Simulation summary

With MACE-MPA-0 (machine-learned potential), we obtain for Co2PtSi2 in P4/mbm (remark: without LO-TO splitting) a highest optical phonon frequency at Γ of 391 1/cm.
Calculations on Co3PdNi2 in P4/mmm with PET-OMat-S (machine-learned potential) (remark: without LO-TO splitting) yield a highest optical phonon frequency at Γ of 248 1/cm.
With SevenNet-0 (machine-learned potential), we obtain for ZrCoSi₃ (zirconium cobalt silicide) in Cmmm (remark: without LO-TO splitting) a highest optical phonon frequency at Γ of 486 1/cm.
With SevenNet-0 (machine-learned potential), we obtain for Sc4SiSe3 in I4/mmm (remark: without LO-TO splitting) a highest optical phonon frequency at Γ of 360 1/cm.
With r2SCAN+D3(BJ), we obtain for Sb₂Te₅ in C2/m (remark: without LO-TO splitting) a highest optical phonon frequency at Γ of 186 1/cm.
With DFT (PBEsol), we obtain for intermetallic Sr₃Ir₂Ga₄ in C2/m (remark: without LO-TO splitting) a highest optical phonon frequency at Γ of 238 1/cm.
With DFT (PBEsol), we obtain for intermetallic TaWCr₂ in Fm-3m (remark: without LO-TO splitting) a highest optical phonon frequency at Γ of 290 1/cm.
Calculations on intermetallic FeIr₂Pd in R-3m with DFT (PBEsol) (remark: without LO-TO splitting) yield a highest optical phonon frequency at Γ of 311 1/cm.